aluminum phosphate (I$\bar{4}$), -1.5% biaxial strain in the (001) plane by GGA-PBEsol -> lowest q = 0 optical phonon frequency ν$_{opt}$ (minus sign if imaginary) 125.3 cm⁻¹
lanthanum yttrium oxide (P$\bar{3}$m1), +1.2% biaxial strain in the (0001) plane by DFT-LDA -> lowest q = 0 optical phonon frequency ν$_{opt}$ (minus sign if imaginary) 77.10 cm⁻¹, average electronic part of the relative permittivity 4.774, orientationally averaged refractive index in the long-wavelength limit 2.185, birefringence (n$_{e}$ − n$_{o}$) -0.005
alpha-titanium (P6$_{3}$/mmc), +0.5% biaxial strain in the (0001) plane by GFN1-xTB (tight binding) -> lowest q = 0 optical phonon frequency ν$_{opt}$ (minus sign if imaginary) 153.0 cm⁻¹
Al3PAs2 (I-4m2) by optB88-vdW -> lowest q = 0 optical phonon frequency ν$_{opt}$ (minus sign if imaginary) 95.86 cm⁻¹
In3 N6 Sc2 Y1 (Cm) by PET-OMat-S+D3(BJ) (machine-learned potential) -> lowest q = 0 optical phonon frequency ν$_{opt}$ (minus sign if imaginary) 107.6 cm⁻¹
lithium tetrachlorogallate, 2D form by GGA-PBE -> lowest q = 0 optical phonon frequency ν$_{opt}$ (minus sign if imaginary) 74.22 cm⁻¹
rutile-type zirconia, +1.2% biaxial strain in the (001) plane by PET-MAD-S 1.6 (machine-learned potential) -> lowest q = 0 optical phonon frequency ν$_{opt}$ (minus sign if imaginary) 112.2 cm⁻¹
antimony telluride (R$\bar{3}$m), -4.5% biaxial strain in the (0001) plane by PBE+D3(BJ) -> lowest q = 0 optical phonon frequency ν$_{opt}$ (minus sign if imaginary) 50.84 cm⁻¹